First-principles data

Within r2SCAN molecular dynamics, one impact of a neutral 35 eV Ar atom on amorphous SiO2 with 4.1 nm⁻² Si-CH3 (incident along the normal, aimed at a point 0.1 Å from the middle of the widest gap between the top atoms, on a line that passes 1.83 Å from O 1.7 Å below the top and 1.53 Å from O 2.5 Å below the top, slab at 0 K, depths below the host's highest atom, negative above it) (remark: one trajectory, not a mean; a learned potential made the glass) is found to have a r(projectile–nearest atom) at t = 31.8 fs of 1.94 angstrom, a r(projectile–nearest atom) at t = 37.8 fs of 1.64 angstrom, a r(projectile–nearest atom) at t = 135.5 fs of 2.46 angstrom, a r(projectile–nearest atom) at t = 299 fs of 2.63 angstrom, a r(projectile–nearest atom) at t = 456.5 fs of 2.71 angstrom and a r(projectile–nearest atom) at t = 665 fs of 3.36 angstrom.